We ran PBEsol on neutral antisite Y on the Zn sublattice (YZn) in Zn₂Y₃Si₄ in #12 (27-atom cell) and found that its N(E) within ~0.4 eV of E_F is 0.350 states/eV per atom.
When Mg3CdZn2Te6 in Cm is calculated with HSE06, the computed widest gap in the density of states around E_F is 2.342 eV and the computed HOMO-LUMO gap is 2.342 eV.